Calculated properties

We ran r2SCAN+rVV10 on an MFM capacitor at V = 0 (film: Pca21 HfO₂ (001), both electrodes: TiN (111) with Ti termination) (8 cation planes thick, rock-salt TiN strained to fit the film, abrupt single-domain model, polarization counted from cubic fluorite, with 1/2 O added for each outermost cation at its top interface, polarized toward the top interface, planes counted from the interface that the polarization points away from) (remark: not checked against measurements) and found that its average cation Bader charge in cation layer 7 is 2.58 e and its average cation Bader charge in cation layer 8 is 2.11 e.
We ran r2SCAN+rVV10 on a short-circuited capacitor of tetragonal P4mm BaTiO₃ (001) between a SrO-terminated SrRuO₃(001) bottom electrode and a Pd(001) top electrode (17 cation planes thick, ending in TiO2, cubic perovskite SrRuO3 and fcc Pd strained to fit the film, abrupt single-domain model, polarized away from the top interface, reached by spontaneous reversal from the opposite polarity, planes counted from the interface that the polarization points away from) (remark: not checked against measurements) and found that its average cation Bader charge in cation layer 7 is 2.29 e, its average cation Bader charge in cation layer 8 is 1.56 e, its average cation Bader charge in cation layer 9 is 2.29 e, its average cation Bader charge in cation layer 10 is 1.56 e, its average cation Bader charge in cation layer 11 is 2.29 e and its average cation Bader charge in cation layer 12 is 1.56 e.
When tetragonal-phase (P4mm) PbTiO₃(001) with SrO-terminated SrRuO₃(001) top and bottom contacts shorted together (17 cation planes thick, TiO₂-terminated, cubic perovskite SrRuO₃ electrodes strained to the film, abrupt single-domain model, with Nb replacing all outermost cations at the top interface, P pointing away from the top interface, planes counted from the top interface) is calculated with r2SCAN+rVV10 (remark: not checked against measurements), the average cation Bader charge in cation layer 7 is 2.29 e, the average cation Bader charge in cation layer 8 is 1.43 e, the average cation Bader charge in cation layer 9 is 2.29 e, the average cation Bader charge in cation layer 10 is 1.43 e, the average cation Bader charge in cation layer 11 is 2.29 e and the average cation Bader charge in cation layer 12 is 1.43 e.
We ran r2SCAN+rVV10 on a shorted capacitor of wurtzite Zn0.67Mg0.33O (0001) between Zr(0001) electrodes (8 cation planes thick, ordered alloy with zigzag chains of the rarer cation, hcp Zr strained to fit the film, single domain, planes counted from the interface that the polarization points away from) (remark: not checked against measurements; an interface reacted) and found that its average cation Bader charge in cation layer 7 is 1.01 e and its average cation Bader charge in cation layer 8 is -0.11 e.
When a wurtzite AlN(0001) capacitor with shorted IrAl(110) electrodes (8 cation planes thick, CsCl-type IrAl strained to fit the film, abrupt single-domain model, polarized from bottom to top, with one N vacancy in the outermost layer at the bottom interface, one per 83 Å², neutral cell, planes counted from the interface that the polarization points away from) is calculated with r2SCAN+rVV10 (remark: not checked against measurements; the electrode is strained by up to 5.8%; an electrode reconstructed), the average cation Bader charge in cation layer 7 is 2.40 e and the average cation Bader charge in cation layer 8 is 2.27 e.
When a polar Pca2_1 Hf₀.₅Zr₀.₅O₂(001) slab between two RuAl(110) electrodes held at the same potential (8 cation planes thick, ordered alloy, CsCl-type RuAl strained to fit the film, abrupt single-domain model, polarization counted from cubic fluorite, with 1/2 F added for each outermost cation at its top interface, polarized toward the top interface, planes counted from the interface that the polarization points away from) is calculated with r2SCAN+rVV10 (remark: not checked against measurements), the average cation Bader charge in cation layer 7 is 2.67 e and the average cation Bader charge in cation layer 8 is 2.48 e.
We ran r2SCAN+rVV10 on a short-circuited CoSi₂(001)/Hf₀.₅Zr₀.₅O₂(001)/CoSi₂(001) capacitor with a ferroelectric Pca2_1 film and Si-terminated electrodes (8 cation planes thick, ordered alloy, fluorite-type CoSi2 strained to fit the film, abrupt single-domain model, polarization counted from cubic fluorite, with 1 O added for each outermost cation at its top interface, polarized toward the top interface, planes counted from the interface that the polarization points away from) (remark: not checked against measurements; the electrode is strained by up to 5.1%; an electrode reconstructed) and found that its average cation Bader charge in cation layer 7 is 2.67 e and its average cation Bader charge in cation layer 8 is 2.67 e.
We ran r2SCAN+rVV10 on a shorted FeCAP made of (001)-oriented Pca21 ZrO₂ and W(110) electrodes (8 cation planes thick, bcc W strained to fit the film, abrupt single-domain model, polarization counted from cubic fluorite, with 1/2 O removed and 1/2 F added for each outermost cation at its top interface, polarized away from the top interface, planes counted from the interface that the polarization points away from) (remark: not checked against measurements) and found that its average cation Bader charge in cation layer 7 is 2.67 e and its average cation Bader charge in cation layer 8 is 2.28 e.